Computed values

Crystal, Space group, Theory, Remark, Formation energy [eV/atom], measured
zero-dimensional perovskite Cs4PbBr6, R-3c, r²SCAN+D3, -, -1.8, -
TiOBr, Pmmn, RPBE, it relaxed far from the starting structure, -2.0, -
Bi2Mo2O9, P21/c, vdW-DF3-opt2, -, -1.9, -
K2Au2SnS4, P-1, optB86b-vdW, -, -0.7, -
MgTe2O5, Pbcn, RPBE, -, -1.3, -
WB4, P63/mmc, r²SCAN, -, -0.2, -
rutile MgF2, -, PBEsol, -, -3.5, formation enthalpy -1113.7 kJ/mol (298 K)
Fe2As, P4/nmm, r²SCAN, -, 0.0, -